MoVS<sub>3</sub>Se [#1], Nb<sub>Mo</sub> defect (next to 4 S and 2 Se), 1 out of 4 by rVV10 => energy of substitution -0.50 eV
Mg-La-Rh-Ag compound Mg<sub>4</sub>La<sub>2</sub>RhAg [#38], K<sub>La</sub> defect (13-fold site), 1 out of 8 by HSE => energy of substitution 1.62 eV
Ta-Nb-Mo-Co compound TaNb<sub>2</sub>MoCo<sub>8</sub> [#115], vanadium substitutional on Nb, 1 out of 4 by MACE-MPA-0 (machine-learned potential) => energy of substitution 0.44 eV
Nb<sub>3</sub>CN<sub>2</sub> [#187], P<sub>N</sub> defect (site 2 of 3), 1 out of 16 by r2SCAN+D3(BJ) => energy of substitution 2.82 eV
Ti-Sn compound Ti<sub>3</sub>Sn [#221], Hf<sub>Sn</sub> defect, 1 out of 8 by GGA-PBEsol => energy of substitution 1.42 eV
ZrTa<sub>2</sub>SiC<sub>4</sub> [#156], Y<sub>Zr</sub> defect, 1 out of 4 by optB88-vdW (remark: doubtful: it includes the strain energy of another functional's geometry) => energy of substitution 0.70 eV
Sc2In3AlN6 [Pmm2], O substituting for N (site 4 of 6), 1 in 12 by r²SCAN => energy of substitution -1.87 eV
tetragonal zircon BiVO4 [I41/amd], Ag substituting for Bi, 1 in 8 by r2SCAN+SOC => energy of substitution 5.01 eV
Ba-Sr-Ga-Sn compound Ba<sub>2</sub>Sr<sub>3</sub>Ga<sub>5</sub>Sn [#187], As<sub>Sn</sub> defect, 1 out of 4 by r²SCAN (remark: doubtful) => energy of substitution -0.71 eV
tungsten aluminum oxide WAlO<sub>4</sub> [#65], K<sub>W</sub> defect, 1 out of 4 by PET-OMAD-S (machine-learned potential) => energy of substitution 5.06 eV
palladium copper antimonide PdCu<sub>4</sub>Sb [#216], Co<sub>Cu</sub> defect, 1 out of 16 by GGA-PBEsol => energy of substitution 0.66 eV
Sc-Sn compound Sc<sub>5</sub>Sn<sub>3</sub> [#193], Bi<sub>Sn</sub> defect, 1 out of 12 by DFT-LDA (remark: doubtful: it includes the strain energy of another functional's geometry) => energy of substitution 0.06 eV